Q: What does HSEsol give for a nanosheet of Ga₂TeSe (remark: doubtful)?
A: The ionization energy is 5.61 eV.

Task: estimate the r2SCAN+D3(BJ) result for a sheet of Ca2In2S5 (two layers, parallel, S over a deeper S).
Answer: ionization energy 5.89 eV